Computed values

the gas-phase dissociative ionization e⁻ + InH3(NH3) → InH3⁺ (as loosely held pieces) + NH3 + 2 e⁻ by r2SCAN-D4//ωB97X-D3(BJ) (remark: not checked against measurements) -> thermochemical threshold energy at 0 K 10.25 eV
the gas-phase dissociative electron attachment e⁻ + InMe(NH3) → In(NH3) + CH3⁻ by r2SCAN-D4//ωB97X-D3(BJ) (remark: not checked against measurements) -> thermochemical threshold energy at 0 K 2.19 eV
the gas-phase ion-pair formation e⁻ + GeMe3I → GeMe3⁺ + I⁻ + e⁻ by CCSD(T)//ωB97X-D3(BJ) (remark: not checked against measurements) -> thermochemical threshold energy at 0 K 6.55 eV
the gas-phase dissociative electron attachment e⁻ + SiCl2(OiPr) → SiCl2 + OiPr⁻ by ωB97M-V//ωB97X-D3(BJ) (remark: not checked against measurements) -> thermochemical threshold energy at 0 K 1.22 eV
gas-phase dissociative ionization e⁻ + AlCl2(SMe) → AlCl2⁺ + SMe + 2 e⁻ by PBE0-D3(BJ)//ωB97X-D3(BJ) (remark: not checked against measurements) -> thermochemical threshold energy at 0 K 11.59 eV
the gas-phase dissociative ionization e⁻ + GaMe2(NEt2) → GaMe(NEt2)⁺ + CH3 + 2 e⁻ by r2SCAN-D4//ωB97X-D3(BJ) (remark: not checked against measurements) -> thermochemical threshold energy at 0 K 8.72 eV
the gas-phase dissociative electron attachment e⁻ + SnHBr → SnBr + H⁻ by B2GP-PLYP-D3(BJ)//ωB97X-D3(BJ) (remark: not checked against measurements) -> thermochemical threshold energy at 0 K 1.89 eV
gas-phase negative ion formation via e⁻ + HCS → CH⁻ + S by PBE0-D3(BJ)//ωB97X-D3(BJ) (remark: not checked against measurements) -> thermochemical threshold energy at 0 K 4.78 eV
the gas-phase dissociative electron attachment e⁻ + Ta(NH2)4 → Ta(NH2)3⁻ + NH2 by PBE0-D3(BJ)//ωB97X-D3(BJ) (remark: not checked against measurements) -> thermochemical threshold energy at 0 K 3.96 eV
dissociative electron capture by Li(OAc) to form Li + OAc⁻ in the gas phase by ωB97M-V//ωB97X-D3(BJ) (remark: not checked against measurements) -> thermochemical threshold energy at 0 K 2.04 eV
gas-phase dissociative ionization e⁻ + Ru(allyl)2(cod) → Ru(allyl)(cod) + allyl⁺ + 2 e⁻, cod: 1,5-cyclooctadiene by r2SCAN-D4//ωB97X-D3(BJ) (remark: not checked against measurements) -> thermochemical threshold energy at 0 K 10.49 eV
the gas-phase dissociative electron attachment e⁻ + HfBr(NMe2)3 → Hf(NMe2)3 + Br⁻ by ωB97M-V//ωB97X-D3(BJ) (remark: not checked against measurements) -> thermochemical threshold energy at 0 K 1.78 eV
the gas-phase dissociative electron attachment e⁻ + PH(tBu) → PH⁻ + tBu by r2SCAN-D4//ωB97X-D3(BJ) (remark: not checked against measurements) -> thermochemical threshold energy at 0 K 1.37 eV
gas-phase dissociative ionization e⁻ + RhCp(CO)(N2) → Rh(CO)(N2)⁺ + Cp + 2 e⁻ by PBE0-D3(BJ)//ωB97X-D3(BJ) (remark: not checked against measurements) -> thermochemical threshold energy at 0 K 10.86 eV
gas-phase ion-pair formation e⁻ + SiMe2(NH2)2 → SiMe(NH2)2⁺ + CH3⁻ + e⁻ by CCSD(T)//ωB97X-D3(BJ) (remark: not checked against measurements) -> thermochemical threshold energy at 0 K 9.34 eV
the gas-phase ion-pair formation e⁻ + TaO2Br → TaO2⁺ + Br⁻ + e⁻ by ωB97M-V//ωB97X-D3(BJ) (remark: not checked against measurements) -> thermochemical threshold energy at 0 K 9.30 eV
gas-phase ion-pair dissociation e⁻ + RuHCl → RuCl⁺ + H⁻ + e⁻ by PBE0-D3(BJ)//ωB97X-D3(BJ) (remark: not checked against measurements; a ground state's spin is unsure) -> thermochemical threshold energy at 0 K 9.92 eV
gas-phase ion-pair formation e⁻ + InMeF(dmp) → InF(dmp)⁺ + CH3⁻ + e⁻, dmp: 3-dimethylaminopropyl by PBE0-D3(BJ)//ωB97X-D3(BJ) (remark: not checked against measurements) -> thermochemical threshold energy at 0 K 8.68 eV
gas-phase dissociative electron attachment e⁻ + BMe → B⁻ + CH3 by B2GP-PLYP-D3(BJ)//ωB97X-D3(BJ) (remark: not checked against measurements) -> thermochemical threshold energy at 0 K 3.61 eV
the gas-phase dissociative electron attachment e⁻ + TeCl(NH2) → TeCl⁻ + NH2 by r2SCAN-D4//ωB97X-D3(BJ) (remark: not checked against measurements) -> thermochemical threshold energy at 0 K -0.01 eV
gas-phase dissociative electron attachment e⁻ + TiCl3(OPh) → TiCl2(OPh)⁻ + Cl by PBE0-D3(BJ)//ωB97X-D3(BJ) (remark: not checked against measurements) -> thermochemical threshold energy at 0 K 2.24 eV
gas-phase ion-pair formation e⁻ + MoEtCl → MoCl⁻ + C2H5⁺ + e⁻ by PBE0-D3(BJ)//ωB97X-D3(BJ) (remark: not checked against measurements; a ground state's spin is unsure) -> thermochemical threshold energy at 0 K 9.48 eV
the gas-phase dissociative ionization e⁻ + NbFCl4 → NbCl4 + F⁺ + 2 e⁻ by ωB97M-V//ωB97X-D3(BJ) (remark: not checked against measurements) -> thermochemical threshold energy at 0 K 21.84 eV
dissociative attachment process e + TiF2(NH2) → F⁻ + TiF(NH2) in the gas phase by B2GP-PLYP-D3(BJ)//ωB97X-D3(BJ) (remark: not checked against measurements) -> thermochemical threshold energy at 0 K 3.13 eV